Simulation summary

Within PBE0, the (Ga$_{\mathrm{Zr}}$–Y$_{\mathrm{Zr}}$) defect complex in monoclinic zirconium(IV) oxide (P2$_{1}$/c, No. 14) (remark: the host may rearrange around Ga_Zr–Y_Zr(0); the host may rearrange around Ga_Zr(+1)) is found to have a complex binding energy for Ga$_{\mathrm{Zr}}^{•}$ + Y$_{\mathrm{Zr}}$′ ⇌ (Ga$_{\mathrm{Zr}}$–Y$_{\mathrm{Zr}}$)$^{×}$ (positive means attraction) of 1.66 eV.

Within hybrid DFT (HSE06), the (Sn$_{\mathrm{Hf}}$–W$_{\mathrm{Hf}}$) defect complex in monoclinic hafnium(IV) oxide is found to have a complex binding energy for Sn$_{\mathrm{Hf}}^{×}$ + W$_{\mathrm{Hf}}^{••}$ ⇌ (Sn$_{\mathrm{Hf}}$–W$_{\mathrm{Hf}}$)$^{••}$ (positive means attraction) of 0.25 eV, a complex binding energy for Sn$_{\mathrm{Hf}}^{×}$ + W$_{\mathrm{Hf}}^{•}$ ⇌ (Sn$_{\mathrm{Hf}}$–W$_{\mathrm{Hf}}$)$^{•}$ (positive means attraction) of 0.11 eV, a complex binding energy for Sn$_{\mathrm{Hf}}^{×}$ + W$_{\mathrm{Hf}}^{×}$ ⇌ (Sn$_{\mathrm{Hf}}$–W$_{\mathrm{Hf}}$)$^{×}$ (positive means attraction) of 0.05 eV, a complex binding energy for Sn$_{\mathrm{Hf}}$′′ + W$_{\mathrm{Hf}}^{×}$ ⇌ (Sn$_{\mathrm{Hf}}$–W$_{\mathrm{Hf}}$)′′ (positive means attraction) of 0.15 eV and a complex binding energy for Sn$_{\mathrm{Hf}}$′′ + W$_{\mathrm{Hf}}$′ ⇌ (Sn$_{\mathrm{Hf}}$–W$_{\mathrm{Hf}}$)′′′ (positive means attraction) of -0.38 eV.

Within hybrid DFT (HSE06), Ga on Si's site next to interstitial Na in α-quartz SiO2 (P3221) (remark: the host may rearrange around Ga_Si–Na_i(-2); Ga_Si–Na_i(-2) may not be converged; some electrons of Ga_Si–Na_i(-2) may be the host's own; the host may rearrange around Na_i(-1)) is found to have a complex binding energy for Ga$_{\mathrm{Si}}$′ + Na$_{\mathrm{i}}$′ ⇌ (Ga$_{\mathrm{Si}}$–Na$_{\mathrm{i}}$)′′ (positive means attraction) of 0.52 eV.

Within PBE0, the (Ca$_{\mathrm{Al}}$–N$_{\mathrm{O}}$) defect complex in α-aluminum(III) oxide is found to have a complex binding energy for Ca$_{\mathrm{Al}}$′ + N$_{\mathrm{O}}^{•}$ ⇌ (Ca$_{\mathrm{Al}}$–N$_{\mathrm{O}}$)$^{×}$ (positive means attraction) of 1.17 eV, a complex binding energy for Ca$_{\mathrm{Al}}$′ + N$_{\mathrm{O}}^{×}$ ⇌ (Ca$_{\mathrm{Al}}$–N$_{\mathrm{O}}$)′ (positive means attraction) of 0.15 eV and a complex binding energy for Ca$_{\mathrm{Al}}$′ + N$_{\mathrm{O}}$′ ⇌ (Ca$_{\mathrm{Al}}$–N$_{\mathrm{O}}$)′′ (positive means attraction) of -1.08 eV.

The (Al$_{\mathrm{Ga}}$–V$_{\mathrm{Ga}}$) defect complex in wurtzite gallium mononitride was studied in DFT (r2SCAN), where its complex binding energy for Al$_{\mathrm{Ga}}^{×}$ + V$_{\mathrm{Ga}}^{•}$ ⇌ (Al$_{\mathrm{Ga}}$–V$_{\mathrm{Ga}}$)$^{•}$ (positive means attraction) equals -0.01 eV, its complex binding energy for Al$_{\mathrm{Ga}}^{×}$ + V$_{\mathrm{Ga}}^{×}$ ⇌ (Al$_{\mathrm{Ga}}$–V$_{\mathrm{Ga}}$)$^{×}$ (positive means attraction) equals 0.01 eV, its complex binding energy for Al$_{\mathrm{Ga}}^{×}$ + V$_{\mathrm{Ga}}$′ ⇌ (Al$_{\mathrm{Ga}}$–V$_{\mathrm{Ga}}$)′ (positive means attraction) equals 0.06 eV, its complex binding energy for Al$_{\mathrm{Ga}}^{×}$ + V$_{\mathrm{Ga}}$′′ ⇌ (Al$_{\mathrm{Ga}}$–V$_{\mathrm{Ga}}$)′′ (positive means attraction) equals 0.08 eV and its complex binding energy for Al$_{\mathrm{Ga}}^{×}$ + V$_{\mathrm{Ga}}$′′′ ⇌ (Al$_{\mathrm{Ga}}$–V$_{\mathrm{Ga}}$)′′′ (positive means attraction) equals 0.07 eV.